Formula  Symmetry  Functional  Atomic volume [Å³/atom]
LaLi3As2  P-3m1  PBEsol  18.6
Ni5Pt4Ir  P4/mmm  PET-OMat-S (machine-learned potential)  13.2
La4MgCaSe2S4  Pm  PBEsol  24.0
VHf4N4  I4/m  PBEsol  11.9
CdPdAg2  P4/mmm  SevenNet-l3i5 (machine-learned potential)  17.8
AlHf2N  R-3m  PET-OMat-S (machine-learned potential)  15.9
Be7MgC4  P-43m  HSE06  7.5
Co2MoTi3  P4/mmm  r2SCAN+rVV10  13.7
Ti3Fe5RuSi2Ge  Cm  PBEsol  11.7
Ga2IrV4Zr  I4/mmm  PBEsol  14.2
RhNb4  R-3m  PBEsol  16.6
PtMo  P4/mmm  BEEF-vdW  15.6